* amorphous In-Zn oxide (In:Zn = 1:5), O atom (bonded to 1 In and 3 Zn at 2.01 to 2.13 Å), defect-free, quenched sample 4: LAK on r²SCAN geometries (remark: such values missed their lab check; a learned potential made the glass) quadrupole coupling C_Q of ¹⁷O -3.32 MHz
* SiH3Cl coadsorbed with a pre-existing acetylacetonate adlayer (1.9 acac per nm²) on a Ni/Si-terminated NiSi(111) slab, 1.54 nm² cell, acac: acetylacetonate: rev-vdW-DF2 Si-H bond length within the adsorbate 1.49 Å, Si-Cl bond length within the adsorbate 2.09 Å
* the reaction NiCp2* + H* → Ni(Cp)* + CpH* on Ni(111): harmonic transition-state theory on rev-vdW-DF2 (remark: this method missed its lab check on barriers; the path may rise further; only an estimate, as no saddle converged) log10 of the forward rate constant in s⁻¹ (200 °C, per site at unit coverages) 5.4, log10 of the forward rate constant in s⁻¹ (300 °C, per site at unit coverages) 6.5, log10 of the forward rate constant in s⁻¹ (400 °C, per site at unit coverages) 7.3, log10 of the backward rate constant in s⁻¹ (300 °C, per site at unit coverages) -2.1
* bare GaSb(110), reaction Sn (adatom) + Ga (top layer) → Sn (top layer) + Ga (adatom) (incorporation of an adatom), 1.58 nm² cell: RPBE//r²SCAN+rVV10 (remark: not checked against measurements) incorporation energy (negative if favourable) -0.14 eV
* initially bare Mo(100), after adsorbing 15.2 Br per nm², removal of one surface atom as MoBr4(g), 0.79 nm² cell: r²SCAN+rVV10 (remark: not checked against measurements; a rebuilt layer, which a real surface needn't reach; an upper bound; r2SCAN+rVV10's magnetism here may be an artefact) removal energy (at the easiest site found, with any ligands taken from the surface) 1.44 eV
* the reaction Ir(MeCp)(cod)* → Ir(cyclo[C(CH2)CHCHCHCH])(cod)* + H* on Ir(211) precovered with 7.7 O per nm², 1.82 nm² cell, cod: 1,5-cyclooctadiene: harmonic transition-state theory on RPBE//rev-vdW-DF2 (remark: may be too fast, as any rise to the separated fragments isn't counted) log10 of the reaction probability per collision from the gas (300 °C, if the layer doesn't block it) -30.2
* amorphous InZnO_x (In/Zn = 2/1), In atom (bonded to 4 O; to 5 O without the defect; 2.83 Å from the defect) at an O vacancy (charge +2; the missing O was bonded to 2 In and 1 Zn; nearest metals In at 2.4 Å, Zn at 2.6 Å, In at 2.8 Å, In at 3.0 Å and In at 3.1 Å): LAK on r²SCAN geometries (remark: such values missed their lab check, which had only other elements; a learned potential made the glass) quadrupole coupling C_Q of ¹¹⁵In -222 MHz
* bare TiN(100), C atom (in CH3Cl2Si; bonded to 3 H and Si) of reacted SiMeCl3 (split into CH3Cl2Si (on Ti) and Cl (on Ti)), coverage 0.86 per nm²: r²SCAN on r²SCAN+rVV10 geometries (remark: other products may be lower) Bader charge of C (ground state) -0.74 e
* α-cristobalite SiO2(101) with 4.9 single silanols per nm², band of the antisymmetric Si-O stretch of O bonded to La and two Si (one mode per cell) at the reacting site after the step La-O-H* + Hf(NMe2)4 → La-O-Hf(NMe2)3* + HNMe2 (earlier: LaCp3 binds at O-H and loses Cp as CpH, then H2O replaces the grafted group's Cp with OH, releasing CpH (twice)), 1.6 nm² cell: GGA-PBEsol (remark: not checked against measurements; another conformer than in r2SCAN+rVV10; other bonds also changed, which the equation doesn't show; the product may have lower forms; rough, from few k-points) infrared intensity (per cell, summed over both in-plane directions) 300 km/mol
* a-InGaZnO (In:Ga:Zn = 1:4:1), O atom (bonded to 1 In and 2 Ga; 2.99 Å from the defect) at interstitial H (charge -1; as a hydroxyl; nearest metals Ga at 2.5 Å, Zn at 2.7 Å, In at 2.7 Å, Ga at 3.0 Å and In at 3.0 Å): HSE06 on r²SCAN geometries (remark: such values missed their lab check; a learned potential made the glass; it may ionize in a larger cell; metals trap two of the electrons, and in HSE06 such forms are almost never as stable as charge +1; includes a lasting rearrangement of the glass) quadrupole coupling C_Q of ¹⁷O 4.55 MHz
* aqueous cleavage of the Si-Si bond of Si(OH)3-SiH2CH3 (a cluster model of carbon-doped silicon) by water, 3 further explicit waters, in pure water, associative path: DLPNO-CCSD(T)/CBS//B3LYP-D4 plus ωB97M-V/SMD solvation (remark: this method missed its lab check; the change with temperature is unreliable) log10 of the Eyring rate per bond in s⁻¹ (80 °C, in pure water) -8.7, log10 of the Eyring rate per bond in s⁻¹ (160 °C, in pure water) -6.4
* cubic In2O3, iridium substituting for indium, charge +1, spin 1/2, on the In site with 6 O at a mean 2.18 Å, about Ci symmetry, nucleus: O with 1 Ir at 2.01 Å and 3 In at 2.21 to 2.29 Å, 2.01 Å from the atom with the most spin, mean of 2 alike: r²SCAN on HSE06 geometries quadrupole coupling eQVzz/h of ¹⁷O -4.12 MHz, net spin on the atom (in its Voronoi cell) 0.049 electrons